First-principles data

rev-vdW-DF2 gives ordered AlSe0.75S0.25 (P3m1) (keeping the Ga4Se3S lattice) a harmonic mean of the directional hole effective masses of 0.402 mₑ.
PBEsol gives Zn2SnGeO6 (R3) (+1.6% biaxial strain in the (10-10) plane, other dimensions held) (remark: doubtful) a harmonic mean of the directional hole effective masses of 2.543 mₑ.
LDA predicts that ordered Hf0.5Zr0.5GeO4 (P2) (keeping the HfZrTi2O8 lattice) (remark: doubtful) has a harmonic mean of the directional hole effective masses of 2.977 mₑ.
TASK gives TiWO5 (I4mm) (on the lattice of SnWO5) (remark: doubtful) a harmonic mean of the directional hole effective masses of 1.716 mₑ.